The perfect screw dislocation on the (0001) basal plane of hexagonal AlN (#186) (Burgers vector 1/3⟨11-20⟩, line along ⟨11-20⟩, core structure: shuffle set, in the middle of a six-membered ring, dipole array with cores 15 Å apart) was studied in r²SCAN (remark: not checked against measurements), where its dislocation core energy with the core cutoff radius set to b equals 0.928 eV/Å, its line energy of the dislocation, sum of core energy and elastic strain energy equals 1.557 eV/Å, its Kb²/4π equals 0.620 eV/Å and its dislocation formation volume per unit length equals 1.1 Å³/Å.
Within rev-vdW-DF2, the decomposition of chemisorbed or physisorbed CH₃NCH₂ to surface-bound CH₃NCH and H on Al/Sc-terminated Al₃Sc(111) (remark: not checked against measurements) is found to have an energy change of the surface reaction, each species adsorbed on its own of 0.09 eV.
Within PBEsol + transition-state theory with r2SCAN vibrations, Si–vacancy pair on the Zr sublattice in orthorhombic ZrSi (#63) (remark: the same calculation in r2SCAN missed its lab check on diffusion in compounds; a lower path may exist) is found to have a base-10 logarithm of the b-axis defect diffusivity in cm²/s at 300 °C of -30.4.
Within PBEsol ΔSCF on r2SCAN+rVV10 geometries, an S atom (bonded to 2 O, and to Ru of the surface) of intact adsorbed SO2 on bare Ru(0001) (coverage 0.99 per nm²) (remark: not checked against measurements) is found to have a S 2p3/2 BE shift from S with 2 bonded O neighbors in SO₂ vapor (WF of the adsorbate-free surface added) of -5.09 eV.